First-principles data

[ωB97M-V//ωB97X-D3(BJ)] unimolecular decomposition AsS2⁻ → S⁻ + AsS in vacuum (remark: not checked against measurements): 0 K dissociation energy = 3.74 eV
[r2SCAN+rVV10] α-cristobalite SiO2(101) with 4.9 single silanols per nm², band of the antisymmetric C-H stretch of CH3 bonded to N (the lower in wavenumber of 2 such; 5 modes per cell) at the reacting site after the step O-H* + HfCp(NMe2)3 → O-Hf(C5H5)(NMe2)2* + HNMe2, 1.6 nm² cell (remark: such values missed their lab check in r2SCAN+rVV10; the product may have lower forms): ω_harm (lowest mode of the band) = 2991 cm-1, highest harmonic frequency in the band = 3038 cm-1, harmonic wavenumber ν̃ probed by a surface-normal electric field = 2995 cm-1, harmonic vibrational frequency (E ∥ surface) = 3008 cm-1